DFT results

Q: What does GGA-PBEsol give for IrNi3 (P4/mmm)?
A: The bulk modulus B is 258 GPa.

Task: estimate the r²SCAN result for a neutral Hf vacancy in Hf6NO (R-3) (32-atom cell).
Answer: electronic DOS in a window of about ±0.4 eV centered on the Fermi energy 0.569 states/eV per atom